r²SCANh predicts that Zn3BeS4 (space group R3m) (remark: without LO-TO splitting) has a highest phonon wavenumber at q = 0 (without LO–TO splitting) of 601 1/cm.
DFT (r2SCAN) gives ZnGa₅Al₆Nb₃O₂₄ (space group Cm, monoclinic) (remark: without LO-TO splitting) a highest phonon wavenumber at q = 0 (without LO–TO splitting) of 839 1/cm.
hybrid DFT (HSE06) gives InPaO₃ (space group Pm3̄m, cubic) (remark: without LO-TO splitting) a highest phonon wavenumber at q = 0 (without LO–TO splitting) of 393 1/cm.
DFT (r2SCAN) predicts that AgBS₂ (space group I4̄2d, tetragonal) (remark: without LO-TO splitting) has a highest phonon wavenumber at q = 0 (without LO–TO splitting) of 647 1/cm.